crystal & symmetry & case & theory & remark & result \\
\hline
Ga4N2PAs & Pm & Zn substituting for Ga (site 1 of 4), 1 in 16 & r2SCAN+SOC & - & substitution energy 0.43 eV \\
Mo$_{8}$V$_{3}$ & C2/m & (100) surface plane, 14.1 Å slab & DFT-r2SCAN & - & mean distance to the nearest neighbour 2.631 Å; distance between the film's outermost nuclei 13.27 Å; shortest distance between two atoms 2.491 Å \\
Ga$_{4}$Cr & Im-3m & neutral chromium on the gallium site (Cr$_{\mathrm{Ga}}$), calculated in a cell of 25 atoms & DFT-r2SCAN & doubtful & mean outward shift of the defect site's first shell of neighbours 0.037 Å; largest shift of a host atom 0.039 Å \\
In$_{4}$Mg$_{4}$Ba$_{5}$ & C2/m & (101) surface plane, 14.1 Å slab & TM & - & density of states within about 0.2 eV of the Fermi level 0.900 states/eV per atom \\
L12 Pd$_{3}$Ti & - & palladium-site arsenic (As$_{\mathrm{Pd}}$), 1 out of 24 & WC & - & density of states within about 0.4 eV of the Fermi level 0.923 states/eV per atom \\
VBa$_{2}$S$_{4}$ & P2$_{1}$/m & - & DFT-HSE06 & - & density of states within about 0.4 eV of the Fermi level 0.001 states/eV per atom; largest spin moment on one atom 0.941 μB \\
Al$_{4}$Ni$_{4}$CoTi & P1 & neutral nickel vacancy (V$_{\mathrm{Ni}}$) (next to 6 Al and 2 Ti), 30-atom cell, chemical potentials of the pure elements & DFT-HSE06 & doubtful: it includes the strain energy of another functional's geometry & formation energy 1.35 eV \\
ZnHgMgTe$_{3}$ & Imm2 & - & DFT-PBEsol & - & volume 31.9 Å³ per atom \\
CuCo$_{4}$Se$_{8}$ & F-43m & (001) surface plane, 4.9 Å slab & DFT-r2SCAN & - & density of states within about 0.2 eV of the Fermi level 0.846 states/eV per atom \\
Mg2Sn5 & P4/mbm & (100) surface, 15.6 Å film & DFT-HSE06 & doubtful: it includes the strain energy of another functional's geometry & surface energy 0.47 J/m² \\
SrHN & Cmcm & (001) surface plane, 16.3 Å slab & mBEEF & - & computed band gap 1.59 eV \\
ordered Cd$_{0.75}$Zn$_{0.25}$S$_{0.25}$Te$_{0.75}$ & R3m & (11-20) surface plane, 4.4 Å slab & DFT-HSE06 & - & ionization energy 6.05 eV \\